DFT results

Compound  Symmetry  Case  Theory  Remark  Formation energy (charge +1, Fermi level at VBM) [eV]  Formation energy (charge -1, Fermi level at VBM) [eV]
orthorhombic AgIn$_{2}$SbTe$_{2}$  Cmc2$_{1}$  Te antisite on the Sb site (Te$_\text{Sb}$), in the growth environment that most promotes this defect  r2SCAN+rVV10 with HSE06 band edges  further charges may be stable  -0.29  0.55